- Y3Rh2Zn9 (Immm): r²SCAN ε2 at 3 eV excluding the intraband (Drude) term 9.1, ε2 at 5 eV excluding the intraband (Drude) term 6.4
- CaIrZn (C2/m): r²SCAN ε2 at 0.5 eV excluding the intraband (Drude) term 27, ε2 at 0.75 eV excluding the intraband (Drude) term 28, ε2 at 1 eV excluding the intraband (Drude) term 25, ε2 at 1.25 eV excluding the intraband (Drude) term 22, ε2 at 1.5 eV excluding the intraband (Drude) term 20, ε2 at 2 eV excluding the intraband (Drude) term 21
- Al2Cu4ScZn (R-3m): r²SCAN ε2 at 0.5 eV excluding the intraband (Drude) term 77, ε2 at 0.75 eV excluding the intraband (Drude) term 40, ε2 at 1 eV excluding the intraband (Drude) term 22, ε2 at 1.25 eV excluding the intraband (Drude) term 19, ε2 at 1.5 eV excluding the intraband (Drude) term 15, ε2 at 2 eV excluding the intraband (Drude) term 14
- CaCoB (P4/nmm): r2SCAN+rVV10 ε2 at 3 eV excluding the intraband (Drude) term 5.8, ε2 at 5 eV excluding the intraband (Drude) term 3.8